Computed values

hexagonal ordered Mg0.25Zn0.75O [P6_3mc, no. 186] by an optimally tuned hybrid (PBE-based) => tuned share of exact exchange at short range 28.9 %, spread of the Wannier function that it's tuned on 0.92 Å²
trigonal GaAl5O9 [P3c1, no. 158] by an optimally tuned hybrid (PBE-based) => tuned share of exact exchange at short range 34.1 %, spread of the Wannier function that it's tuned on 0.84 Å²
tetragonal SrAu2O4 [I4_1/a, no. 88] by an optimally tuned hybrid (PBE-based) => tuned share of exact exchange at short range 20.2 %, spread of the Wannier function that it's tuned on 1.02 Å²
tetragonal ordered Mg0.5Zn0.5O [P4/mmm, no. 123] by an optimally tuned hybrid (PBE-based) => tuned share of exact exchange at short range 30.5 %, spread of the Wannier function that it's tuned on 0.89 Å²
monoclinic Mg7Ge9O24 [P2, no. 3] by an optimally tuned hybrid (PBE-based) => tuned share of exact exchange at short range 30.5 %, spread of the Wannier function that it's tuned on 6.59 Å²
NaSc8(NH)(NH2)3F20 [Pm] by an optimally tuned hybrid (PBE-based) => tuned share of exact exchange at short range 30.1 %, spread of the Wannier function that it's tuned on 2.01 Å²
hexagonal Sr10V6O25 [P-6, no. 174] by an optimally tuned hybrid (PBE-based) => tuned share of exact exchange at short range 27.3 %, spread of the Wannier function that it's tuned on 1.93 Å²
Li2Cd2S3 [R-3m] by an optimally tuned hybrid (PBE-based) => tuned share of exact exchange at short range 23.7 %, spread of the Wannier function that it's tuned on 2.92 Å²
rhombohedral CaMg2Zr3N6 [R3m, no. 160] by an optimally tuned hybrid (PBE-based) => tuned share of exact exchange at short range 16.1 %, spread of the Wannier function that it's tuned on 2.08 Å²
triclinic Ca2Cd15Al2Si6O32 [P-1, no. 2] by an optimally tuned hybrid (PBE-based) => tuned share of exact exchange at short range 29.1 %, spread of the Wannier function that it's tuned on 1.00 Å²
hexagonal Li3Ba4CuP4 [P6_3/mmc, no. 194] by an optimally tuned hybrid (PBE-based) => tuned share of exact exchange at short range 27.5 %, spread of the Wannier function that it's tuned on 3.55 Å²
trigonal LiAgGa2O4 [P-3m1, no. 164] by an optimally tuned hybrid (PBE-based) => tuned share of exact exchange at short range 27.5 %, spread of the Wannier function that it's tuned on 1.13 Å²
triclinic (As4SeS2)(As4S3)2 [P-1, no. 2] by an optimally tuned hybrid (PBE-based) => tuned share of exact exchange at short range 30.7 %, spread of the Wannier function that it's tuned on 4.22 Å²